Calculated properties

Pm-3m Na3OCl(110) on P3121 BiPO4(10-10) by r2SCAN+rVV10 -> shortest distance across 2.01 Å
Fm-3m Ag(110) on R-3m TlBiS2(10-14) by r2SCAN+rVV10 -> shortest distance across 2.53 Å, interface dipole 0.469 eV
Pm-3m TlBr(100) with a P6_3/mmc CrSb(10-10) overlayer by r2SCAN+rVV10 -> shortest distance across 3.06 Å, interface dipole 0.912 eV
Fm-3m Au(100) on Pbca ZnSb(010), fit 2 by r2SCAN+rVV10 -> shortest distance across 2.50 Å, interface dipole 0.590 eV
F-43m AlSb(110) with a Fd-3m C(110) overlayer by r2SCAN+rVV10 -> shortest distance across 1.97 Å
Pnma MoO3(100) with a P6/mmm LaCu2(10-10) overlayer by r2SCAN+rVV10 -> shortest distance across 1.93 Å, interface dipole -3.66 eV
R-3m KYS2(10-14) with a P6_3/mmc Mg(0001) overlayer, fit 3 by r2SCAN+rVV10 -> shortest distance across 2.59 Å, interface dipole 1.04 eV
Ima2 Sr2In2O5(100) with a P6_3/mmc CuScO2(11-22) overlayer by r2SCAN+rVV10 -> shortest distance across 1.78 Å
Fm-3m Au(111) on P63mc CdSe(0001)A by r2SCAN+rVV10 -> shortest distance across 2.89 Å, interface dipole 0.405 eV
Fm-3m SnTe(100) with a P4/mbm Ta3B2(100) overlayer by r2SCAN+rVV10 -> shortest distance across 2.38 Å, interface dipole -0.475 eV
Fd-3m C(111) with a P-6m2 TaN(11-20) overlayer by r2SCAN+rVV10 -> shortest distance across 1.65 Å
P63/mmc Ti2AlN(0001) on I-4 BPO4(100) by r2SCAN+rVV10 -> shortest distance across 2.03 Å, interface dipole -0.659 eV
Fm-3m AcH2(110) on Imma Zn2SnO4(010) [spinel (110)] by r2SCAN+rVV10 -> shortest distance across 2.17 Å, interface dipole -3.07 eV
C2/c SnNb2O6(001) with a Fm-3m TiN(100) overlayer by r2SCAN+rVV10 -> shortest distance across 1.99 Å, interface dipole -1.84 eV
Fm-3m LiBr(100) with an Im-3m K(100) overlayer by r2SCAN+rVV10 -> shortest distance across 3.80 Å, interface dipole 0.398 eV
Aea2 Si2CN4(100) with a Pnma Pt3Ge2(100) overlayer by r2SCAN+rVV10 -> shortest distance across 2.09 Å, interface dipole -0.430 eV
P6_3/mmc YSF(10-10) with a P4/mmm TiAl(110) overlayer by r2SCAN+rVV10 -> shortest distance across 2.03 Å, interface dipole 0.355 eV
Pmc2_1 InGaN2(100) [wurtzite (11-20)] with a Fd-3m PrMg2(111) overlayer by r2SCAN+rVV10 -> shortest distance across 2.02 Å, interface dipole -1.16 eV
Pa-3 PtP2(100) with a R-3m PdCoO2(0001) overlayer by r2SCAN+rVV10 -> shortest distance across 2.17 Å, interface dipole -0.886 eV
Fd-3m Si(100) with a Pm-3m CsCl(110) overlayer, fit 4 by r2SCAN+rVV10 -> shortest distance across 2.23 Å, interface dipole -2.48 eV
P2_1/m HfS3(001) with a Pbam Ti9Se2(100) overlayer by r2SCAN+rVV10 -> shortest distance across 2.28 Å, interface dipole -0.852 eV
R-3m BaTiF6(11-20) with a Pm-3m TbZn(100) overlayer by r2SCAN+rVV10 -> shortest distance across 2.29 Å, interface dipole -1.26 eV
Cmcm CaSO4(010) with a Fm-3m Al(100) overlayer by r2SCAN+rVV10 -> shortest distance across 2.48 Å, interface dipole 0.505 eV
Pnma YCuS2(100) with a P4/mmm MnPt(110) overlayer, fit 3 by r2SCAN+rVV10 -> shortest distance across 2.27 Å, interface dipole 0.0438 eV
Fm-3m Pd(110) on P63mc GaN(11-20), fit 2 by r2SCAN+rVV10 -> shortest distance across 2.05 Å, interface dipole -0.0413 eV
P6/mmm ThNi2(0001) on F-43m BeTe(111)B, fit 2 by r2SCAN+rVV10 -> shortest distance across 2.14 Å, interface dipole -0.756 eV
P2_1/m Zn3Mo2O9(001) with a P4/mmm FeNi(100) overlayer by r2SCAN+rVV10 -> shortest distance across 1.95 Å, interface dipole -0.705 eV
Pm-3m ScRh3(100) on I4/mmm Rb2CaH4(001) by r2SCAN+rVV10 -> shortest distance across 1.78 Å, interface dipole 4.14 eV
C2/m MnPS3(001) with a P6_3/mmc NbSe2(0001) overlayer by r2SCAN+rVV10 -> shortest distance across 3.72 Å, interface dipole 0.389 eV
Fd-3m Co3O4(100) with a P-6m2 WN(10-10) overlayer, fit 2 by r2SCAN+rVV10 -> shortest distance across 1.79 Å, interface dipole -0.286 eV
P4/nmm BaHfN2(001) with a Fm-3m Au(100) overlayer, fit 2 by r2SCAN+rVV10 -> shortest distance across 2.15 Å, interface dipole 3.03 eV
I4/mmm K2UO4(001) with a Fm-3m Au(100) overlayer by r2SCAN+rVV10 -> shortest distance across 3.54 Å, interface dipole 1.37 eV